Q: What does r²SCAN+rVV10 give for the reaction N(surface) + 3 HBr(g) → 3 Br(surface) + NH3(g) on reconstruction of the clean β-phase Si₃N₄ (0001) face, with 2.0 N removed per nm² and 3 Br put in place of each (1.50 nm² supercell) (remark: not checked against measurements; a rebuilt layer, which a real surface needn't reach; its edge-sharing tetrahedra may be unusually reactive)?
A: The mean reaction energy (from zero up to this coverage) is -7.42 eV and the mean reaction energy (from 1.3 per nm² up to this coverage) is -7.92 eV.

Task: estimate the ωB97M-V//ωB97X-D3(BJ) result for the gas-phase ion-pair formation e⁻ + TiCl3(hmds) → TiCl3⁻ + hmds⁺ (rearranged) + e⁻ (hmds: bis(trimethylsilyl)amido) (remark: not checked against measurements; far from the other functionals).
Answer: thermochemical threshold energy at 0 K 6.95 eV

Q: What does LAK on r²SCAN geometries give for a Zn atom (bonded to 4 O at 1.93 to 2.03 Å) (the higher in coupling of 2 such) in amorphous oxide of Ga and Zn in the atomic ratio 1:1 (quenched structure 4, no defects) (remark: such values missed their lab check; a learned potential made the glass)?
A: The quadrupole coupling C_Q of ⁶⁷Zn is 16.6 MHz.

Q: What does harmonic transition-state theory on optB88-vdW//rev-vdW-DF2 give for the reaction Ti(N(CH3)2)2Cl2* + H* → Ti(N(CH3)2)2Cl* + HCl* on Si-terminated C49-TiSi2(021) (axes a < c < b) (remark: the same calculation in rev-vdW-DF2 missed its lab check on barriers)?
A: The log10 of the forward rate constant in s⁻¹ (200 °C, per site at unit coverages) is -3.3, the log10 of the forward rate constant in s⁻¹ (300 °C, per site at unit coverages) is -0.5, the log10 of the forward rate constant in s⁻¹ (400 °C, per site at unit coverages) is 1.5 and the log10 of the backward rate constant in s⁻¹ (300 °C, per site at unit coverages) is 9.2.

Q: What does optB88-vdW//rev-vdW-DF2 give for the surface reaction CN(a) → C(a) + N(a) on the Pt(111) facet (remark: not checked against measurements)?
A: The reaction energy (each species adsorbed separately) is -0.03 eV.

Q: What does HSE06 on r²SCAN geometries give for an O atom (bonded to 1 In, 1 Ga and 1 Zn; 3.35 Å from the defect) at an O vacancy holding two H (charge +2; as one H on metal and a hydroxyl; the missing O was bonded to 3 In and 1 Zn; nearest metals In at 2.2 Å, In at 2.4 Å, Zn at 2.5 Å, In at 3.1 Å and In at 3.2 Å) in a-In–Ga–Zn–O with cation ratio In:Ga:Zn = 1:3:6 (remark: such values missed their lab check; a learned potential made the glass)?
A: The quadrupole coupling C_Q of ¹⁷O is 4.59 MHz.

Task: estimate the PBEsol on HSE06 geometries result for Hg_Hf in monoclinic HfO₂ (charge -1, spin 1/2, about C1 symmetry, nucleus: O with 2 Hf at 2.06 to 2.08 Å and 1 Hg at 2.21 Å, with the most spin).
Answer: isotropic ¹⁷O hyperfine coupling a -34.1 MHz, axial ¹⁷O hyperfine coupling b (A∥ = a + 2b) -43.3 MHz, quadrupole coupling eQVzz/h of ¹⁷O -6.00 MHz and net spin on the atom (in its Voronoi cell) 0.276 electrons

Task: estimate the LAK on r²SCAN geometries result for ZnSe (F-43m) with I on 3.12% of the Se sites (6.9×10²⁰ cm⁻³) (periodic array of neutral dopants, at the undoped r2SCAN lattice, no spin-orbit coupling) (remark: not checked against measurements).
Answer: calculated band gap of the undoped host 2.323 eV

Task: estimate the r²SCAN with HSE06 band edges result for Pd_Al in Al₇BN₈ (Cm) (ordered compound, not a random alloy, Wyckoff site 4b, 4 × N at d_avg = 1.90 Å).
Answer: zero phonon line (electron capture at charge 0) 2.57 eV, relaxation energy (electron capture at charge 0) 0.66 eV, mean phonon energy (electron capture at charge 0) 82 meV, lower bound on the Huang Rhys factor (electron capture at charge 0) 8.0, classical barrier to nonradiative capture (electron capture at charge 0) 1.39 eV and emission width at 300 K (electron capture at charge 0) 0.57 eV

Q: What does ωB97M-V//r²SCAN+rVV10 give for HBr on mono-Br-terminated Si(100)-(2×1), both dimer atoms carrying one Br each (coverage 0.85 × 10¹⁴ cm⁻², molecular state) (remark: not checked against measurements)?
A: The adsorption energy (negative if bound) is -0.21 eV.

Q: What does HSE give for an Al atom (bonded to 4 O at 1.69 to 1.95 Å; 3.2 Å from the defect's centre; 0.3 Å into the amorphous InGaZn4O7 from the interface) at an O vacancy (charge 0; 1.0 Å into the amorphous InGaZn4O7 from the interface) in a stack of amorphous Al₂O₃/amorphous InGaZn₄O₇ heterostructure (remark: one small model of the interface; includes a wider rearrangement of the stack; atoms move off their sites)?
A: The intrinsic-atomic-orbital (IAO) charge of Al (ground state) is 1.27 e.

Task: estimate the LAK on r²SCAN geometries result for an O atom (bonded to 1 In and 2 Ga at 1.79 to 2.12 Å) in amorphous oxide of In and Ga in the atomic ratio 1:5 (quenched structure 4, no defects) (remark: such values missed their lab check; a learned potential made the glass).
Answer: quadrupole coupling C_Q of ¹⁷O 4.98 MHz

Task: estimate the r²SCAN result for interstitial N at the Si core of the basal 90° Shockley partial in SiC (P63mc) (4H polytype, Burgers vector 1/3⟨1-100⟩, line along ⟨11-20⟩, glide plane (0001), core structure: glide set, with the single-period reconstruction, one defect per 12.3 Å of line).
Answer: distance from N to its nearest atom (in the bulk, charge 0) 1.38 Å, Löwdin charge of N (in the bulk, charge 0) -0.73 e, Hirshfeld moment of N (in the bulk, charge 0) 0.10 μB and relaxation volume (in the bulk, charge 0) 11.5 Å³

Task: estimate the RPBE result for an isolated Os adatom on Ir(100) (remark: the same calculation in r2SCAN+rVV10 missed its lab check on barriers).
Answer: hopping diffusion barrier in the easiest direction 1.291 eV and barrier for exchange with a surface atom 0.494 eV

Q: What does HISS give for Mo-on-Al substitution near the interface between an amorphous Al₂O₃ overlayer and a MoS₂ monolayer (2.3 Å into the amorphous Al2O3 from interface 1, at a site bonded to 4 O, Fermi level at the VBM of monolayer MoS2, against bcc Mo and fcc Al) (remark: one site in one model; a hybrid's energy for a metal is a doubtful reference; not checked against measurements)?
A: The formation energy (charge +1) is 2.69 eV and the formation energy (charge 0) is 5.15 eV.

Task: estimate the r²SCAN result for Be on Al's site in V2AlC (P63/mmc).
Answer: magnetic moment of Be 0 μB, relaxation volume -3.8 Å³, shortest Be-V distance 2.70 Å and shortest Be-Al distance 2.83 Å

Q: What does optB88-vdW//rev-vdW-DF2 give for the reaction Rh(MeCp)(chd)* + O* → Rh(cyclo[C(CH2)CHCHCHCH])(chd)* + OH* on Rh(100) (chd: 1,3-cyclohexadiene) (remark: the same calculation in rev-vdW-DF2 missed its lab check; an adsorbed state has a lower form, perhaps behind a barrier)?
A: The activation barrier from the separately adsorbed reactants is 0.80 eV.

Task: estimate the rev-vdW-DF2//r²SCAN+rVV10 result for fluorinated monoclinic ZrO2(001), with 7.5 bridging F per nm², after replacing 3.7 O per nm² by 2 F each (1.07 nm² cell).
Answer: shift of the vacuum level from the unmodified surface (against the potential deep in the slab) 1.25 eV

Task: estimate the HSE06-D3(BJ)//r²SCAN+rVV10 result for the reaction Ta-O-H* + LaCp3 → Ta-O-La(C5H5)2* + CpH (next cycle's ligand exchange; following O-H* + TaCl5 → O-TaCl4* + HCl and then O-TaCl4* + H2O → O-TaCl3(OH)* + HCl and then O-TaCl3(OH)* + H2O → O-TaCl2(OH)2* + HCl and then O-TaCl2(OH)2* + H2O → O-TaCl(OH)3* + HCl and then O-TaCl(OH)3* + H2O → O-Ta(OH)4* + HCl; the grafted Ta is bonded to one O and one OH of the surface) on α-cristobalite SiO₂(101) slab with 4.9 single Si–OH groups per square nanometer of surface (cell area 1.63 nm²).
Answer: calculated gap of the thin slab with its surface states (before the step) 6.96 eV, highest occupied level of the slab (before the step, relative to vacuum) -8.42 eV, lowest unoccupied level of the slab (before the step, relative to vacuum) -1.46 eV, calculated gap of the thin slab with its surface states (after the step, with any gaseous product gone) 4.72 eV, highest occupied level of the slab (after the step, with any gaseous product gone, relative to vacuum) -6.14 eV and lowest unoccupied level of the slab (after the step, with any gaseous product gone, relative to vacuum) -1.42 eV

Task: estimate the binary-encounter-Bethe (BEB) theory on G0W0 levels//ωB97X-D3(BJ) result for gaseous TaCl2(OMe) (name: dichloro(methoxo)tantalum) (remark: not checked against measurements; spin-contaminated).
Answer: total electron-impact ionization cross section at 50 eV 16.4 Å², total electron-impact ionization cross section at 70 eV 17.1 Å², total electron-impact ionization cross section at 100 eV 16.4 Å², total electron-impact ionization cross section at 200 eV 12.8 Å², total electron-impact ionization cross section at 500 eV 7.46 Å² and total electron-impact ionization cross section at 1000 eV 4.50 Å²

Q: What does DD-PBE0 on HSE06 geometries give for Ga on Al's site next to interstitial N in wurtzite AlN (P63mc) (charge +2, spin 1/2, about C1 symmetry, nucleus: N with 4 Al at 1.85 to 1.91 Å, 2.85 Å from the atom with the most spin)?
A: The isotropic ¹⁴N hyperfine coupling a is 4.31 MHz, the axial ¹⁴N hyperfine coupling b (A∥ = a + 2b) is 1.45 MHz, the quadrupole coupling eQVzz/h of ¹⁴N is 0.32 MHz and the net spin on the atom (in its Voronoi cell) is 0.025 electrons.

Q: What does r²SCAN+rVV10 with HSE06 band edges give for interstitial Fe in wurtzite CdSe (P63mc) (remark: a lower state may be missing)?
A: The zero phonon line (hole capture at charge +1) is 1.02 eV, the relaxation energy (hole capture at charge +1) is 0.40 eV, the mean phonon energy (hole capture at charge +1) is 18 meV, the lower bound on the Huang Rhys factor (hole capture at charge +1) is 22.0, the classical barrier to nonradiative capture (hole capture at charge +1) is 0.24 eV and the emission width at 300 K (hole capture at charge +1) is 0.34 eV.

Task: estimate the HSE result for the V_GaH_3 complex near the Al₂SiO₅/GaN(0001) interface (d = 3.5 Å into GaN, interface 1: Ga-polar GaN(0001)/Al₂SiO₅) (remark: one site in one model; one charge is only metastable; includes a wider rearrangement of the stack; an unsure charge correction; its depth differs with its charge; this method missed its lab check).
Answer: transition level above valence band of GaN (+2/+1) -0.71 eV

Task: estimate the rev-vdW-DF2//r²SCAN+rVV10 result for the reaction GaCl3* + en(g) → GaCl3(en)* (en = ethylenediamine) at a top Ga atom (originally bonded to 3 O) on bare (010) face of beta-phase Ga₂O₃ (1.37 nm² supercell) (remark: not checked against measurements; a state may be metastable; the surface is metastable, as it has a lower form).
Answer: reaction energy of the ligand's uptake -1.81 eV

Task: estimate the binary-encounter-Bethe (BEB) theory on G0W0 levels//ωB97X-D3(BJ) result for gaseous Li(allyl) (name: (allyl)lithium) (remark: this method missed its lab check).
Answer: peak total electron-impact ionization cross section 11.1 Å²

Task: estimate the RPBE//r²SCAN+rVV10 result for the reaction H(surface) + 1/2 Br2(g) → Br(surface) + 1/2 H2(g) on Ge(111), with one H on each top Ge atom, after replacing 2.4 H per nm² by Br (1.25 nm² cell) (remark: r2SCAN+rVV10 missed its lab check on metals).
Answer: mean reaction energy (from zero up to this coverage) -1.18 eV

Task: estimate the r²SCAN+rVV10//rev-vdW-DF2 result for the reaction TiCpCl3* → TiCl3* + (Cp)* on Al-terminated Al3Ti(110) precovered with 17.1 H per nm² (supercell area of 1.4 nm²) (remark: the same calculation in rev-vdW-DF2 missed its lab check on clean surfaces' barriers; the layer rearranges into a higher form than its reference, and a lower one may exist; the search may have missed a lower arrangement of the layer; the path may rise further; only an estimate, as no saddle converged).
Answer: activation barrier from the adsorbed reactant 1.40 eV

Task: estimate the HSE result for V_O near the a-Al₂O₃/β-Ga₂O₃(-201) interface (layer: amorphous Al₂O₃, distance from interface 1: 1.4 Å, bonded atoms: 3 Al) (remark: one site in one model).
Answer: net spin moment (charge state 0) 0.00 μB and shortest distance across the vacancy, Al-Al (charge state 0) 2.96 Å

Q: What does r²SCAN give for an O atom (bonded to 4 In; 3.87 Å from the defect) at an O vacancy (charge 0; the missing O was bonded to 3 In; nearest metals In at 1.7 Å, In at 2.3 Å, In at 2.5 Å, In at 3.0 Å and In at 3.2 Å) in amorphous In-Zn oxide (In:Zn = 2:1) (remark: not checked against measurements; a learned potential made the glass; the structure isn't a minimum in HSE06; with the core hole its sign may differ)?
A: The initial-state O 1s binding-energy shift (relative to its element's mean in the defect-free film) is 0.54 eV and the initial-state O 1s binding-energy shift (relative to the same atom without the defect) is 0.02 eV.

Task: estimate the LC-ωPBE-D3(BJ)/SMD//B3LYP-D4 result for Si–Ge bond oxidation by aqueous H₂O₂/HCl in the SiH(OH)₂-GeH₃ cluster model of SiGe (stepwise oxidation by 1 molar preassociated etchant with 3 added explicit waters) (remark: this method missed its lab check; the change with temperature is unreliable; ωB97M-V's barriers for Ge and SiGe are far above those from measured etch rates).
Answer: log10 of the Eyring rate per bond in s⁻¹ (80 °C, 1 mol/L of preassociated etchant) -3.9

Task: estimate the ωB97M(2) with measured sublimation enthalpies and rev-vdW-DF2's formation energy of the solid result for the reaction Ti(N(CH3)2)3Cp(g) + 11 AlH(CH3)2(g) → TiAl(s) + 10 Al(CH3)3(g) + 3 HCN(g) + 7/2 H2(g) (remark: the same calculation in ωB97M-V missed its lab check).
Answer: reaction enthalpy at 298 K -1.57 eV

Task: estimate the PBE0-D3(BJ)//ωB97X-D3(BJ) result for the gas-phase silylation PtCl2(CO)2 + Si2Cl6 → Pt(SiCl3)Cl(CO)2 + SiCl4 (remark: not checked against measurements).
Answer: activation enthalpy at 298 K (from separated reactants, singlet path) 179.6 kJ/mol